Computed values

With DFT-r2SCAN, we obtain for the (221) surface of cubic perovskite BaO₃Ru a work function of 3.9 eV.
Calculations on LiLuO₆Ti₂ (No. 62) with MPB, on r2SCAN with the gap of HSE06 yield a shortest wavelength at which a waveguide's dispersion is anomalous of 628 nm.